First-principles data

| Formula | Method | Direct QP gap minus fundamental QP gap (G_0W_0 from r2SCAN) [eV] |
|---|---|---|
| trigonal yttrium oxysulfide | G₀W₀@r2SCAN | 0.10 |